DFT results

low-density a-InGaZnO4 (ρ = 4.75 g/cm³), O atom (bonded to 1 Ga and 2 Zn; 3.64 Å from the defect) at interstitial H (charge -1; as a hydroxyl; nearest metals Zn at 2.5 Å, In at 2.9 Å, Ga at 3.3 Å, Ga at 3.4 Å and Zn at 3.6 Å)
functional: HSE06 on r2SCAN geometries
remark: such values missed their lab check; a learned potential made the glass; it may ionize in a larger cell; metals trap two of the electrons, and in HSE06 such forms are almost never as stable as charge +1
C_Q (e²qQ/h) of ¹⁷O: 5.70 MHz